formula  case  functional  remark  result
pristine TiN(100)  surface Ti atom (bonded to H and 5 N; 0.1 Å above the adsorbate-free surface's top heavy atom; one of 2 alike) beside the adsorbed product of the step H2 → H* + H* (H2 dissociates at a bond to H), coverage 0.86 per nm²  r²SCAN+rVV10  the product may have lower forms  d(Ti–H) 1.74 Å; minimum bond distance r_min(Ti–N) 2.12 Å; max. Ti-N bond distance 2.23 Å
adsorbate-free Ti(0001)  surface Ti atom (bonded to H and 9 Ti; 0.1 Å below the adsorbate-free surface's top heavy atom) beside reacted HCOOH (split into CHO2 (on Ti) and H (on Ti)), coverage 0.84 per nm²  r²SCAN+rVV10  other products may be lower  d(Ti–H) 1.84 Å; minimum Ti–Ti bond length 2.73 Å; longest Ti–Ti bond 3.01 Å